With r2SCAN+D3(BJ), we obtain for N (Cmcm) (at 4.5 GPa) a me* of 1.44 mₑ.
Calculations on CoPd4 (#87) (spins alternating (110) planes) with PBEsol yield an electronic DOS in a window of about ±0.4 eV centered on the Fermi energy of 1.572 states/eV per atom, a largest local magnetic moment (spin contribution) of 2.072 μ_B and a ΔE vs. the FM-initialized calculation of 140.2 meV per Co atom.
Calculations on C10H14O4Pt (P-1) (-2.4% biaxial strain in the (001) plane, other dimensions held) with DD-RSH-CAM yield a calculated direct band gap of 5.560 eV.
Calculations on CoCu5Ni2 (#139) with AM05+SOC yield a total magnetic moment per atom of 0.2 μB per atom.
With r2SCAN+rVV10, we obtain for Mo4AlGeC2 (#187) (-2.4% biaxial strain in the (10-10) plane) an electronic DOS in a window of about ±0.2 eV centered on the Fermi energy of 0.516 states/eV per atom, a strain energy per atom of 19.57 meV/atom and an average in-plane normal stress (+ tensile, − compressive) of -10.18 GPa.
With r²SCAN, we obtain for Rb5AgO2Te (#123) (on the lattice of Cs5AgO2Te) a VRH shear modulus G of 7.03 GPa, a Young's modulus (Voigt–Reuss–Hill average) of 17.22 GPa, an elastic tensor component C11 of 19.07 GPa, an elastic tensor component C12 of 3.16 GPa and an elastic tensor component C13 of 6.43 GPa.
Calculations on V2WO8 (P1) (Cm order with 50% unlike pairs) with r²SCAN yield an average volume per atom of 13 Å³ per atom.
With r²SCAN, we obtain for B1 beryllium oxide a bulk modulus B0 of 262 GPa. When BeO (P63mc) is measured, the bulk modulus is 220.1 GPa (298 K, isothermal).
Calculations on Pb3SnSe3Te (#38) with PET-MAD-S 1.6 (machine-learned potential) (remark: without LO-TO splitting) yield a top zone-centre optical mode of 134 1/cm.
Calculations on CdSn2Zn3O6 (#99) with rev-vdW-DF2 yield an average volume per atom of 15 Å³ per atom.
Calculations on cubic double perovskite ScPb2TaO6 (at 6 GPa) with HSE06 yield a calculated electronic band gap of 3.7 eV.
Calculations on TaNbW6 (#123) (+1% biaxial strain in the (001) plane) with r2SCAN-L (remark: doubtful: the k-mesh, or the interpolation on it, may be too coarse) yield an electronic DOS in a window of about ±0.2 eV centered on the Fermi energy of 0.376 states/eV per atom.
With r²SCAN, we obtain for NiAu8 (#139) (-2% uniaxial strain along [100]) an electronic DOS in a window of about ±0.2 eV centered on the Fermi energy of 0.350 states/eV per atom, a strain energy per atom of 1.367 meV/atom and a longitudinal stress in uniaxial tension (+) or compression (−) of -1.261 GPa.
Calculations on BeZn2SeTe2 (#156) with r²SCAN yield a ΔHf of -0.6 eV per atom.
Calculations on KAlSe2 (#140) (-2.4% biaxial strain in the (001) plane) with r²SCAN yield an average volume per atom of 25 Å³ per atom.
With GAM, we obtain for CsNa2OCl (#127) a me* of 0.38 mₑ.